formula; space group; theory; energy difference between the n-type and p-type doping limits [eV]
HgZn₃S₄; P4̄3m, #215; derived from HSE06, and from the study of doping limits (r2SCAN+rVV10, against HSE06's band edges); 2.29
Cd2Si2SbAs3; C2; derived from HSE06, and from the study of doping limits (r2SCAN+rVV10, against HSE06's band edges); 1.43
NdZnAsO; R-3m; derived from HSE06, and from the study of doping limits (r2SCAN, against HSE06's band edges); 1.98
spinel magnesium scandium sulfide; -; derived from HSE06, and from the study of doping limits (r2SCAN, against HSE06's band edges); 2.45
Mg₂HgCdS₄; I4̄2m, #121; derived from HSE06, and from the study of doping limits (r2SCAN+rVV10, against HSE06's band edges); 2.25
Ba₂CdSe₃; Pnma, #62; derived from HSE06, and from the study of doping limits (r2SCAN+rVV10, against HSE06's band edges); 2.60
AgIn₂SbTe₂; I4̄m2, #119; derived from HSE06, and from the study of doping limits (r2SCAN+rVV10, against HSE06's band edges); 0.53
Sr₂GaGeP; P2₁/m, #11; derived from HSE06, and from the study of doping limits (r2SCAN, against HSE06's band edges); 1.32